{"compound": "ZrS2 (zirconium disulphide)", "system": "isolated sheet, uniaxial strain of +0.75% parallel to the shortest primitive vector", "method": "DFT-r2SCAN", "strain-induced change in total energy [meV atom⁻¹]": 0.498, "uniaxial membrane stress (negative in compression) [N/m]": 0.583}
{"compound": "SnZn3Pd3Ge", "space_group": "Pm", "system": "biaxially strained by +3.6% in the (001) plane, cell otherwise fixed", "method": "PET-OMat-S (machine-learned potential)", "strain-induced change in total energy [meV atom⁻¹]": 25.01, "mean in-plane stress (negative in compression) [GPa]": 6.247}
{"compound": "Cu3AsSe4", "space_group": "I-42m", "system": "+2% biaxial strain in the (001) plane, other dimensions held", "method": "PET-OMat-S (machine-learned potential)", "strain-induced change in total energy [meV atom⁻¹]": 7.403, "mean in-plane stress (negative in compression) [GPa]": 2.554}
{"compound": "Ba2HfPbO6", "space_group": "P4/mmm", "system": "+0.75% biaxial strain in the (001) plane", "method": "DFT-PBEsol", "strain-induced change in total energy [meV atom⁻¹]": 1.441, "mean in-plane stress (negative in compression) [GPa]": 2.317}